Calculated properties

crystal  space group  case  functional  result
BaK$_2$SiTe$_4$  I$\bar{4}$2m, #121  (1 0 0) facet  r2SCAN+rVV10  γ$_{surf}$ 0.34 J/m²
Co$_{35}$BO$_{36}$  Pm, #6  -  r2SCAN+U  atomic volume 11.7 Å³ per atom
VBa$_3$Se$_5$  I4/mcm, #140  -  r2SCAN+D4  atomic volume 30.3 Å³ per atom
NiPdSi  Pnma  -  r²SCAN  bulk elastic modulus 203 GPa
kotoite-type manganese orthoborate  -  -  HSE  maximum magnetic moment on an individual atom 4.26 μ_B; J$_s$ 0.00 T; magnetic energy difference ΔE = E$_{other}$ − E$_{FM}$ (lowest-energy other order) -26 meV per magnetic atom
Sn$_6$Cu$_3$Ir$_8$Zr$_7$Sc$_3$Li$_4$Sb$_4$  Cm, #8  -  r²SCAN  atomic volume 18.5 Å³ per atom
ZnMgCuTe$_3$  P$\bar{1}$, #2  -  r2SCAN+rVV10  maximum magnetic moment on an individual atom 0.19 μ_B; J$_s$ 0.00 T; absolute spin polarisation at the Fermi level 0.00 %
BeIr$_4$Fe$_2$Mg  I4$_1$/amd, #141  (1 0 3) facet  r²SCAN  γ$_{surf}$ 2.50 J/m²
SnZnRhLi  F$\bar{4}$3m, #216  -  r²SCAN  formation enthalpy -0.46 eV/atom
SnRu$_2$Tm$_2$  Fdd2, #43  -  r²SCAN  crystallographic density D$_x$ 10.70 g/cm^3; decomposition energy (negative if stable) 145 meV atom⁻¹; N(E$_F$) 0.74 per eV per atom
SnGeAsTe  P4/mmm, #123  -  r2SCAN+rVV10  atomic volume 25.0 Å³ per atom
Gd$_8$O$_{13}$  P2/m, #10  -  HSE  calculated direct band gap 5.06 eV
Co$_2$HfScSi$_2$  Pmn2$_1$, #31  -  r²SCAN  magnetization M 0.00 Bohr magnetons per atom
Al$_{20}$Ga$_3$Zn$_{18}$As$_{19}$S$_{20}$  Cm, #8  -  r2SCANh  formation enthalpy -0.77 eV/atom
MgPb$_2$Se$_3$  P2$_1$/m, #11  -  r2SCAN+rVV10  crystallographic density D$_x$ 7.17 g/cm^3; decomposition energy (negative if stable) 39 meV atom⁻¹; cohesive energy E$_c$ 3.59 eV/atom
ZrSr$_2$O$_4$  Pbca, #61  -  r2SCAN0  formation enthalpy -3.43 eV/atom